According to DFT-PBEsol, AuRh in P-6m2 (on the lattice of IrRh) (remark: doubtful) has a mean Fermi velocity of 2.962 10⁵ m/s.

According to DFT-PBEsol, ZnPt in Pm-3m, #221 (remark: doubtful) has a mean Fermi velocity of 5.454 10⁵ m/s.

At the DFT (LDA) level, GaAg3 in Pm-3m, #221 (remark: doubtful) shows a mean Fermi velocity of 11.12 10⁵ m/s.

According to LAK, WAl2Cu in P4/mmm, #123 (remark: doubtful) has a mean Fermi velocity of 6.132 10⁵ m/s.

According to DFT (r2SCAN), MgNbCo2 in P4/mmm (on the lattice of MgNbPt2) (remark: doubtful) has a mean Fermi velocity of 3.193 10⁵ m/s.

According to DFT (r2SCAN), WFe2Ni in P4/mmm, #123 (pressure: 5 GPa) has a mean Fermi velocity of 3.797 10⁵ m/s, a spin polarisation near the Fermi level of -50.64 % and a largest spin moment on one atom of 1.652 μB.

According to hybrid DFT (HSE06), CV2 in P-3m1, #164 (remark: doubtful) has a mean Fermi velocity of 2.803 10⁵ m/s.

According to BEEF-vdW, MoAu in P21/m, #11 has a mean Fermi velocity of 5.713 10⁵ m/s.

According to optPBE-vdW, CaPtZn2 in P4/mmm, #123 (remark: doubtful) has a mean Fermi velocity of 7.690 10⁵ m/s.

At the r2SCAN+D3(BJ)-ATM level, TiZn in P4/nmm, #129 (in the TiAg lattice) (remark: doubtful) shows a mean Fermi velocity of 2.820 10⁵ m/s.

According to rSCAN, zirconium monosulfide in P4/nmm, #129 (remark: doubtful) has a mean Fermi velocity of 4.837 10⁵ m/s.

According to hybrid DFT (HSE06), YGaSi2 in P4/mmm, #123 (remark: doubtful) has a mean Fermi velocity of 7.114 10⁵ m/s.